DFT results

Task: estimate the PBEsol result for TiPtSi4 (F222, No. 22) (under 20 GPa).
Answer: average volume per atom 12.7 Å³ per atom

Q: What does r2SCAN give for Ca2Mg4AsBi3 (P3m1, No. 156)?
A: The cell parameter a is 4.648 angstrom, the lattice parameter c is 15.13 angstrom, the ρ is 5.160 g/cm³ and the average nearest-neighbour interatomic distance is 2.899 angstrom.